Computed values

CaZnSi (P-6m2) by DFT (r2SCAN) => calculated band gap 0.00 eV
TaNb2Mo4 (R3m, No. 160) by hybrid DFT (HSE06) => density of states within about 0.2 eV of the Fermi level 0.828 states/eV per atom
elemental fluorine (I-43m, No. 217) by HSE06+D3 => volume 22.9 Å³/atom
CoNiCu4Al4 (Cm, No. 8) by DFT (PBEsol) => density of states within about 0.2 eV of the Fermi level 0.543 states/eV per atom
Rb2Ag2HfTe4 (C2/m, No. 12) by PET-OMat-S (machine-learned potential) => energy of formation -0.71 eV/atom
AlGaPbBr6 (R3, No. 146), -0.5% uniaxial deformation along [11-20] by r2SCAN+D3(BJ) (remark: doubtful) => mean electron mass 2.04 m_e
Ti3Fe4Ga (P4/mmm, No. 123) by PET-OMat-S (machine-learned potential) (remark: without LO-TO splitting) => top optical phonon 370 cm-1
Ti2InN (R3m, No. 160), -1.5% (11-20) biaxial strain by PET-OMAD-S (machine-learned potential) => energy relative to the unstrained cell 5.614 meV/atom, mean in-plane stress, positive in tension -4.329 GPa
AgCu7 (Fm-3m, No. 225) by EAM (force field) => bulk modulus 113 GPa
K2PdS2 (Cmc2_1, No. 36) by PET-OMAD-S (machine-learned potential) => lowest optical phonon at the zone centre (negative if imaginary) 24.41 cm⁻¹
Cd3SbCl3 (Pm-3m) by DFT (r2SCAN) => density of states within about 0.2 eV of the Fermi level 0.056 states/eV per atom, shear modulus (Hill average) 22.13 GPa, Young's modulus (Hill average) 58.04 GPa, elastic constant C11 96.45 GPa, elastic constant C12 28.75 GPa, elastic constant C44 16.54 GPa
TaNiGa (Cmcm), -2% biaxial strain in the (010) plane by DFT (r2SCAN) => volume 14.0 Å³/atom